DFT results

When the (010) surface of IrNiSi₂ (space group Pmc2₁) (6.0 Å thick film) is calculated with GGA-PBE, the surface energy γ is 2.63 J m⁻².
We ran MS2 on a freestanding sheet of 2H-WTe₂ (1-layer-thick film) and found that its IP is 4.81 eV.